Computed values

## RbCuF3 (space group I4/mcm)
r2SCAN meta-GGA results
specific heat cv at 298 K: 0.541 J/g·K

## Cs3BiSe3 (space group No. 198)
r2SCAN+rVV10 results
specific heat cv at 298 K: 0.203 J/g·K

## C3H4N4 (space group No. 2)
r2SCAN+rVV10 results
specific heat cv at 298 K: 1.06 J/g·K

## Rb4Fe2O5 (space group C2/c)
r2SCAN+U results
specific heat cv at 298 K: 0.444 J/g·K

## CoGeF6 (space group No. 148)
r2SCAN+U results
specific heat cv at 298 K: 0.651 J/g·K

## Ca2MgMnSe4 (space group No. 10)
r2SCAN meta-GGA results
specific heat cv at 298 K: 0.401 J/g·K

## KNH2SO3 (space group No. 57)
r2SCAN meta-GGA results
specific heat cv at 298 K: 0.834 J/g·K

## KDyS2 (space group No. 166)
r2SCAN+rVV10 results
specific heat cv at 298 K: 0.351 J/g·K

## beta-CsBiS2
r2SCAN+rVV10 results
specific heat cv at 298 K: 0.235 J/g·K

## Sr5As2OS (space group No. 123)
r2SCAN+rVV10 results
specific heat cv at 298 K: 0.334 J/g·K

## SrCa3Si2 (space group No. 26)
r2SCAN meta-GGA results
specific heat cv at 298 K: 0.535 J/g·K

## Al2Se3 (space group No. 9)
r2SCAN meta-GGA results
specific heat cv at 298 K: 0.385 J/g·K